A15 Ti₃Ir; vdW-DF3-opt2; mean density of states in a window of roughly ±0.4 eV centred on E_F 1.360 states/eV per atom
hexagonal Ba₂PtCuSb₂ (space group P6̄m2), Ge(Sb) (next to 3 Pt), site fraction 1/8; DFT (PBEsol); mean density of states in a window of roughly ±0.4 eV centred on E_F 0.387 states/eV per atom
orthorhombic Ca₂Pt₃PdSi₄ (space group C222), neutral Pd(Pt) (4-fold site), calculated in a cell of 30 atoms; SCAN+rVV10; mean density of states in a window of roughly ±0.4 eV centred on E_F 0.396 states/eV per atom
LaYAuZn (space group F-43m); optPBE-vdW; mean density of states in a window of roughly ±0.4 eV centred on E_F 0.968 states/eV per atom
MoN (space group P63/mmc), Na substituting for Mo (site 1 of 2), 6.25% Na; r²SCAN+SOC; mean density of states in a window of roughly ±0.4 eV centred on E_F 0.357 states/eV per atom
orthorhombic TaIr (space group Pmma), vanadium-for-Ir substitution (site 1 of 2), site fraction 1/12; r2SCAN meta-GGA; mean density of states in a window of roughly ±0.4 eV centred on E_F 0.754 states/eV per atom
tetragonal Sr₂Cu₄Ga₃Sn (space group P4̄m2), Pd(Cu) (site 3 of 3), Pd doping level: 25%; r²SCAN+SOC; mean density of states in a window of roughly ±0.4 eV centred on E_F 0.439 states/eV per atom
orthorhombic CaTi₂IrO₈ (space group Cmmm), neutral Oᵢ, calculated in a cell of 24 atoms; OFR2; mean density of states in a window of roughly ±0.4 eV centred on E_F 0.425 states/eV per atom
L12 NbRu3 (space group Pm-3m); HSE06 hybrid DFT; mean density of states in a window of roughly ±0.4 eV centred on E_F 0.845 states/eV per atom
hexagonal MoNiCu (space group P6̄m2); DFT (PBEsol); mean density of states in a window of roughly ±0.4 eV centred on E_F 0.462 states/eV per atom
orthorhombic CaTi₂O₄ (space group Cmcm); SOGGA; mean density of states in a window of roughly ±0.4 eV centred on E_F 0.419 states/eV per atom
CsCl-type CaPd, neutral Va(Pd), calculated in a cell of 32 atoms; HSE06 hybrid DFT; mean density of states in a window of roughly ±0.4 eV centred on E_F 0.326 states/eV per atom
triclinic TiSn₃S₅Se₃ (space group P1), neutral Va(Se) (site 1 of 3), calculated in a cell of 24 atoms; r²SCAN+D3(BJ) (remark: doubtful: the average over energy may be far from the value at the Fermi level itself, and can even change the other way); mean density of states in a window of roughly ±0.4 eV centred on E_F 0.107 states/eV per atom
tetragonal Zr₂Pd₉Ga (space group P4/mmm); HSE06 hybrid DFT; mean density of states in a window of roughly ±0.4 eV centred on E_F 0.171 states/eV per atom
hexagonal LaRh₆Si₃Sb (space group P6̄m2), neutral Va(Rh) (4-fold site), calculated in a cell of 33 atoms; HISS; mean density of states in a window of roughly ±0.4 eV centred on E_F 0.288 states/eV per atom
tetragonal CaFeSn₃ (space group I4mm), neutral Va(Fe), calculated in a cell of 25 atoms; DFT (PBEsol); mean density of states in a window of roughly ±0.4 eV centred on E_F 0.677 states/eV per atom; spin polarization near the Fermi level -25.41 %; total magnetization of the cell 3.629 Bohr magnetons; largest on-site spin moment 1.055 Bohr magnetons
hexagonal SrMgSi₄ (space group P6/mmm); DFT (PBEsol); mean density of states in a window of roughly ±0.4 eV centred on E_F 0.442 states/eV per atom
Ti2Nb3Ta2C7 (space group Cm), neutral Ta-on-Ti antisite (site 2 of 2), 42-atom cell; DFT (PBEsol); mean density of states in a window of roughly ±0.4 eV centred on E_F 0.328 states/eV per atom
orthorhombic Mg₆Ir (space group Cmcm); DFT (PBEsol); mean density of states in a window of roughly ±0.4 eV centred on E_F 0.454 states/eV per atom
tetragonal RuSn₂ (space group I4/mcm), Ti(Sn), site fraction 1/16; r²SCAN+SOC; mean density of states in a window of roughly ±0.4 eV centred on E_F 0.596 states/eV per atom
orthorhombic CrCoP (space group Pnma); vdW-DF-C09; mean density of states in a window of roughly ±0.4 eV centred on E_F 1.027 states/eV per atom; spin polarization near the Fermi level 22.43 %; largest on-site spin moment 1.162 Bohr magnetons
tetragonal TiWRu₃Co₃ (space group P4̄m2), Hf(Ti), site fraction 1/4; OFR2; mean density of states in a window of roughly ±0.4 eV centred on E_F 1.103 states/eV per atom
Sr4Mg3Al (space group P4/mmm), neutral Mg vacancy (14-fold site), 32-atom cell; r2SCAN meta-GGA; mean density of states in a window of roughly ±0.4 eV centred on E_F 0.765 states/eV per atom
tetragonal Ta₂WSi₂ (space group P4/mbm), neutral Ta(W), calculated in a cell of 30 atoms; r2SCAN meta-GGA; mean density of states in a window of roughly ±0.4 eV centred on E_F 0.499 states/eV per atom
tetragonal LaGa₆ (space group P4/nbm); TM (remark: doubtful); mean density of states in a window of roughly ±0.4 eV centred on E_F 0.157 states/eV per atom
tetragonal V₂Co₂Au (space group P4/mbm); BEEF-vdW; mean density of states in a window of roughly ±0.4 eV centred on E_F 1.022 states/eV per atom
hexagonal NbW₃CN₃ (space group P6̄m2); r²SCAN+rVV10; mean density of states in a window of roughly ±0.4 eV centred on E_F 0.336 states/eV per atom
V3B2 (space group P4/mbm); SOGGA; mean density of states in a window of roughly ±0.4 eV centred on E_F 0.402 states/eV per atom
Cu3SbSe4 (space group Pmn21), neutral Cu vacancy (site 2 of 2), 32-atom cell; BEEF-vdW; mean density of states in a window of roughly ±0.4 eV centred on E_F 0.376 states/eV per atom
PbCd4SeTe4 (space group Fmmm); r²SCAN-L; mean density of states in a window of roughly ±0.4 eV centred on E_F 0.314 states/eV per atom
Ca3Ni4Sn4 (space group I-43m), neutral Ni vacancy, 33-atom cell; HSEsol; mean density of states in a window of roughly ±0.4 eV centred on E_F 0.472 states/eV per atom
monoclinic IrAgBi₂O₈ (space group P2/m), Se(Bi), site fraction 1/4; r2SCAN meta-GGA; mean density of states in a window of roughly ±0.4 eV centred on E_F 0.479 states/eV per atom